DFT results

## CoGaB$_2$O$_6$ (#148), ferromagnetic order
RPA@r2SCAN results
remark: doubtful: it includes the strain energy of another functional's geometry
heat of formation: -2.1 eV/atom

## In$_3$PBi$_2$ (#123)
PET-MAD-S 1.6 (machine-learned potential) results
cell volume per atom: 26 Å3/atom